Simulation summary

formula & symmetry & case & method & remark & result & experiment \\
\hline
ordered BaSe₀.₂₅Te₀.₇₅ & Pmmm & - & PBEsol & - & lowest optical phonon at the zone centre (negative if imaginary) 42.00 cm⁻¹; mean electronic relative permittivity 6.097; mean lattice thermal conductivity at 300 K 3.731 W/(m K); mean lattice thermal conductivity at 300 K with a single isotope of each element 3.779 W/(m K); long-wavelength refractive index (mean over directions) 2.469 & - \\
ordered In₀.₅Ga₀.₅AlBSb₃ & Cm & - & PET-OMat-S (machine-learned potential) & - & shear modulus (Hill average) 26.70 GPa; Young's modulus (Hill average) 68.43 GPa; highest zone-centre vibration of the computed cell 517.2 cm⁻¹; energy of mixing from InAlBSb3 and GaAlBSb3 in the P3m1 structure 3.818 meV/atom; Poisson's ratio (Hill average) 0.282; Vickers hardness (empirical estimate) 4.031 GPa & - \\
AgAlS₂ & P-4m2 & at 0.5 GPa & HSE06 & - & computed band gap 2.72 eV & AgAlS2 (chalcopyrite, I-42d) at ambient pressure: band gap = 3.13 eV \\
baddeleyite-type NbNO & P2₁/c & biaxially strained by +1% in the (010) plane & r2SCAN & without LO-TO splitting & top optical phonon 805 cm-1 & - \\
Be2CdHgTe4 & I-4 & - & MACE-MPA-0+D3(BJ) (machine-learned potential) & - & bulk modulus 53 GPa & - \\
V₄WRu & Cmmm & - & PBEsol & - & energy of formation -0.23 eV/atom & - \\
HfTi₂S₃Se₂Te & Cm & - & r²SCAN+SOC & doubtful: it includes the strain energy of another functional's geometry & energy of mixing from Hf3S3Se2Te and Ti3S3Se2Te in the Cm structure 0.374 meV/atom & - \\
BaCo₂O₆ & P-31m & - & mBEEF & - & energy of formation -1.48 eV/atom & - \\
CaLiSn & I4/mmm & on the lattice of CaLiBi & WC & doubtful & density of states within about 0.2 eV of the Fermi level 0.778 states/eV per atom & - \\
Cd3STe2 & C2 & on the lattice of Hg3STe2 & PBEsol & - & computed band gap 0.00 eV & - \\
MgTa₃C & Pm-3m & - & PBEsol & without LO-TO splitting & top optical phonon 679 cm-1 & - \\
ordered Hg₀.₄Zn₀.₆S₀.₆Se₀.₄ & R3m & - & r²SCAN+rVV10+SOC & - & computed band gap 0.27 eV & - \\
Heusler TaCo₂Al & - & uniaxial [110] strain of -2.25%, laterally clamped & PBEsol & without LO-TO splitting & top optical phonon 349 cm-1 & - \\
Li2SrPbBi2 & P-3m1 & - & HSE06 & - & onset of strong absorption (10 per μm) 1.000 eV; reflectance at 589 nm 58.84 %; refractive index at 589 nm 4.571; extinction coefficient at 589 nm 3.658; refractive index at 193 nm 1.050; extinction coefficient at 193 nm 1.964 & - \\
La₃PS₂ & Immm & - & PBEsol & - & lowest optical phonon at the zone centre (negative if imaginary) 95.80 cm⁻¹ & - \\
Rb2TaSI5 & I4mm & - & PBEsol & doubtful & mean electronic relative permittivity 5.183; long-wavelength refractive index (mean over directions) 2.276 & - \\
Ag₃AsSe₄ & P-43m & - & PBEsol & - & Poisson's ratio (Hill average) 0.415; longitudinal speed of sound in a polycrystal 3.502 km/s; transverse speed of sound in a polycrystal 1.337 km/s; elastic Debye temperature 153.8 K & - \\
B3 CaO & - & - & r2SCAN & - & lattice constant a 5.213 Å; density 2.629 g/cm³; mean distance to the nearest neighbour 2.257 Å; mean distance from Ca to its 4 nearest neighbours 2.257 Å & CaO (Fm-3m): density = 3.3 g/cm³ (298 K) \\
YAgSSe & Cmm2 & - & PBEsol & - & hole mass (harmonic mean over directions) 0.548 m_e; shear modulus (Hill average) 30.29 GPa; Young's modulus (Hill average) 78.50 GPa; Poisson's ratio (Hill average) 0.296; longitudinal speed of sound in a polycrystal 4.257 km/s & - \\
LaNi₂P₂ & I4/mmm & at 7.5 GPa & r2SCAN & - & resistivity times mean free path, ρλ (along c) 12.32 10⁻¹⁶ Ω m² & - \\
Sc₂CoIn & P4/mmm & biaxially strained by -0.5% in the (100) plane & HSE06 & - & computed band gap 0.00 eV & - \\
Zn₂Pb₂BiAsSb₂ & P1 & - & r2SCAN & - & mean distance from Bi to its 4 nearest neighbours 2.861 Å & - \\
Rb₂CdO₂ & I4/mmm & - & mBEEF & - & hole mass (harmonic mean over directions) 2.514 m_e & - \\
ScTaB₄ & P6/mmm & - & WC & - & density of states within about 0.2 eV of the Fermi level 0.151 states/eV per atom & - \\